Computed values

[PBE0-D3(BJ)/SMD//B3LYP-D4 with no outer waters] the aqueous equilibrium [Hf(OH)4(H2O)2] + C2H8O7P2 ⇌ [Hf(C2H5O7P2)(OH)(H2O)3] + 2 H2O, ligand, in any protonation state: 1-hydroxyethane-1,1-diphosphonate (remark: not checked against measurements, and ωB97M-V/SMD's mean absolute error on binding constants is 8.1 log units): log K value for the reaction at 25 °C = 18.2
[ωB97M-V/SMD//B3LYP-D4 with 12 explicit outer waters] NbO(OH)₃(H₂O)₂(aq) + H⁺ + HSO₄⁻ = Nb(SO₄)(OH)₃(H₂O)₂(aq) + H₂O, ligand, in any protonation state: sulfate (remark: not checked against measurements, and ωB97M-V/SMD's mean absolute error on binding constants is 1.8 log units): log K value for the reaction at 25 °C = 4.5, ΔG° of reaction at 25 °C = -25.6 kJ/mol
[ωB97M-V/SMD//B3LYP-D4 with 12 explicit outer waters] the aqueous equilibrium [TeO(OH)2(H2O)2] + HF ⇌ [TeF(OH)3(H2O)] + H2O (remark: not checked against measurements, and ωB97M-V/SMD's mean absolute error on binding constants is 1.8 log units): log K value for the reaction at 25 °C = 2.1, ΔG° of reaction at 25 °C = -12.0 kJ/mol
[ωB97M-V/C-PCM//B3LYP-D4 with no outer waters] complexation reaction [Ge(OH)₄] + HF → [GeF(OH)₃(H₂O)] in water (remark: not checked against measurements, and ωB97M-V/SMD's mean absolute error on binding constants is 8.1 log units): log K value for the reaction at 25 °C = 3.0
[ωB97M-V/SMD//B3LYP-D4 with 12 explicit outer waters] ligand-exchange equilibrium [Si(OH)₄] + C₉H₇NO ⇌ [Si(C₉H₆NO)(OH)₃] + H₂O in water, ligand, in any protonation state: 8-hydroxyquinolinate (remark: not checked against measurements, and ωB97M-V/SMD's mean absolute error on binding constants is 1.8 log units): log K value for the reaction at 25 °C = -2.2, ΔG° of reaction at 25 °C = 12.3 kJ/mol
[ωB97M-V/SMD//B3LYP-D4 with no outer waters] ligand-exchange equilibrium [Zr(OH)₄(H₂O)₂] + CH₄N₂O ⇌ [Zr(CH₄N₂O)(OH)₄(H₂O)] + H₂O in water, ligand, in any protonation state: urea (remark: not checked against measurements, and ωB97M-V/SMD's mean absolute error on binding constants is 8.1 log units): log K value for the reaction at 25 °C = 1.2, ΔG° of reaction at 25 °C = -6.8 kJ/mol
[ωB97M-V/SMD//B3LYP-D4 with 12 explicit outer waters] the aqueous equilibrium [MoO2(OH)2(H2O)] + H2O2 ⇌ [MoO2(O2)(H2O)2] + H2O, ligand, in any protonation state: peroxide (remark: not checked against measurements, and ωB97M-V/SMD's mean absolute error on binding constants is 1.8 log units): log K value for the reaction at 25 °C = 6.1, ΔG° of reaction at 25 °C = -34.7 kJ/mol
[ωB97M-V/SMD//B3LYP-D4 with 12 explicit outer waters] ligand-exchange equilibrium [Si(OH)₄] + HF ⇌ [SiF(OH)₃] + H₂O in water (remark: not checked against measurements, and ωB97M-V/SMD's mean absolute error on binding constants is 1.8 log units): log K value for the reaction at 25 °C = 2.5, ΔG° of reaction at 25 °C = -14.4 kJ/mol
[PBE0-D3(BJ)/SMD//B3LYP-D4 with no outer waters] ligand-exchange equilibrium [NbO(OH)₃(H₂O)₂] + H₄SiO₄ ⇌ [NbO(H₃SiO₄)(OH)₂(H₂O)₂] + H₂O in water, ligand, in any protonation state: silicate (remark: not checked against measurements, and ωB97M-V/SMD's mean absolute error on binding constants is 8.1 log units): log K value for the reaction at 25 °C = 3.2
[ωB97M-V/C-PCM//B3LYP-D4 with no outer waters] ligand-exchange equilibrium [Si(OH)₄] + C₂H₅NO₂ ⇌ [Si(C₂H₄NO₂)(OH)₃] + H₂O in water, ligand, in any protonation state: glycinate (remark: not checked against measurements, and ωB97M-V/SMD's mean absolute error on binding constants is 8.1 log units): log K value for the reaction at 25 °C = -2.5
[ωB97M-V/SMD//B3LYP-D4 with no outer waters] ligand-exchange equilibrium [MoO₂(C₃H₃O₄)(OH)(H₂O)] + C₃H₄O₄ ⇌ [MoO₂(C₃H₃O₄)₂(H₂O)] + H₂O in water, ligand, in any protonation state: malonate (remark: not checked against measurements, and ωB97M-V/SMD's mean absolute error on binding constants is 8.1 log units): log K value for the reaction at 25 °C = -2.0, ΔG° of reaction at 25 °C = 11.2 kJ/mol
[r2SCAN-D4/SMD//B3LYP-D4 with 12 explicit outer waters] ligand-exchange equilibrium [Hf(OH)₄(H₂O)₂] + C₄H₆O₆ ⇌ [Hf(C₄H₃O₆)(OH)(H₂O)₄] + H₂O in water, ligand, in any protonation state: L-tartrate (remark: not checked against measurements, and ωB97M-V/SMD's mean absolute error on binding constants is 1.8 log units): log K value for the reaction at 25 °C = 8.8
[ωB97M-V/C-PCM//B3LYP-D4 with no outer waters] [WO₂(OH)₂(H₂O)₂](aq) + C₂H₄O₃ ⇌ [WO(C₂H₂O₃)(OH)₂(H₂O)](aq) + 2 H₂O, ligand, in any protonation state: glycolate (remark: not checked against measurements, and ωB97M-V/SMD's mean absolute error on binding constants is 8.1 log units): log K value for the reaction at 25 °C = 5.2
[ωB97M-V/SMD//B3LYP-D4 with no outer waters] aqueous equilibrium [CrO3F]⁻ + HF ⇌ [CrO2F2(OH)]⁻ (remark: not checked against measurements, and ωB97M-V/SMD's mean absolute error on binding constants is 8.1 log units): log K value for the reaction at 25 °C = -11.5, ΔG° of reaction at 25 °C = 65.7 kJ/mol
[ωB97M-V/SMD//B3LYP-D4 with 12 explicit outer waters] the aqueous equilibrium [WO2(C3H3O4)(OH)(H2O)] + C3H4O4 ⇌ [WO2(C3H3O4)2(H2O)] + H2O, ligand, in any protonation state: malonate (remark: not checked against measurements, and ωB97M-V/SMD's mean absolute error on binding constants is 1.8 log units; a species often fell apart among outer waters): log K value for the reaction at 25 °C = -0.5, ΔG° of reaction at 25 °C = 2.9 kJ/mol
[ωB97M-V/SMD//B3LYP-D4 with no outer waters] the aqueous equilibrium [Sb(OH)4]⁻ + C6H6O2 ⇌ [Sb(C6H4O2)(OH)2]⁻ + 2 H2O, ligand, in any protonation state: catecholate (remark: not checked against measurements, and ωB97M-V/SMD's mean absolute error on binding constants is 8.1 log units): log K value for the reaction at 25 °C = 9.6, ΔG° of reaction at 25 °C = -55.0 kJ/mol
[ωB97M-V/C-PCM//B3LYP-D4 with no outer waters] solution-phase exchange [VO₂(OH)₂]⁻ + H₂O₂ ⇄ [VO(O₂)(OH)₂]⁻ + H₂O (solvent: water), ligand, in any protonation state: peroxide (remark: not checked against measurements, and ωB97M-V/SMD's mean absolute error on binding constants is 8.1 log units): log K value for the reaction at 25 °C = 5.2
[ωB97M-V/SMD//B3LYP-D4 with no outer waters] aqueous equilibrium [TeO(OH)5]⁻ + C6H8O7 ⇌ [Te(C6H5O7)(OH)4]⁻ + 2 H2O, ligand, in any protonation state: citrate (remark: not checked against measurements, and ωB97M-V/SMD's mean absolute error on binding constants is 8.1 log units): log K value for the reaction at 25 °C = 5.9, ΔG° of reaction at 25 °C = -33.7 kJ/mol
[ωB97M-V/SMD//B3LYP-D4 with no outer waters] the aqueous equilibrium [Sn(OH)6]²⁻ + H2O2 ⇌ [Sn(HO2)(OH)5]²⁻ + H2O, ligand, in any protonation state: peroxide (remark: not checked against measurements, and ωB97M-V/SMD's mean absolute error on binding constants is 8.1 log units): log K value for the reaction at 25 °C = 2.2, ΔG° of reaction at 25 °C = -12.4 kJ/mol
[r2SCAN-D4/SMD//B3LYP-D4 with no outer waters and a literature proton hydration energy] addition of H⁺ and Cl⁻ to neutral [TaO(OH)₃(H₂O)₂] in water to form [TaCl(OH)₄(H₂O)] with elimination of H₂O (remark: not checked against measurements, and ωB97M-V/SMD's mean absolute error on binding constants is 8.1 log units): log K value for the reaction at 25 °C = 9.4
[r2SCAN-D4/SMD//B3LYP-D4 with 12 explicit outer waters] the aqueous equilibrium [Hf(OH)2(H2O)6]²⁺ + C6H8O7 ⇌ [Hf(C6H6O7)(H2O)5]²⁺ + 3 H2O, ligand, in any protonation state: citrate (remark: not checked against measurements, and ωB97M-V/SMD's mean absolute error on binding constants is 1.8 log units): log K value for the reaction at 25 °C = 10.2
[PBE0-D3(BJ)/SMD//B3LYP-D4 with 12 explicit outer waters] [NbO(OH)₃(H₂O)₂](aq) + C₆H₈O₇ ⇌ [Nb(C₆H₆O₇)(OH)₃](aq) + 3 H₂O, ligand, in any protonation state: citrate (remark: not checked against measurements, and ωB97M-V/SMD's mean absolute error on binding constants is 1.8 log units): log K value for the reaction at 25 °C = 7.7
[PBE0-D3(BJ)/SMD//B3LYP-D4 with no outer waters] ligand-exchange equilibrium [BF₂(OH)(H₂O)] + HF ⇌ [BF₃(H₂O)] + H₂O in water (remark: not checked against measurements, and ωB97M-V/SMD's mean absolute error on binding constants is 8.1 log units): log K value for the reaction at 25 °C = 5.3
[r2SCAN-D4/SMD//B3LYP-D4 with 12 explicit outer waters] [SnCl(OH)₅]²⁻(aq) + Cl⁻(aq) + H⁺(aq) ⇌ [SnCl₂(OH)₄]²⁻(aq) + H₂O (remark: not checked against measurements, and ωB97M-V/SMD's mean absolute error on binding constants is 1.8 log units): log K value for the reaction at 25 °C = 1.3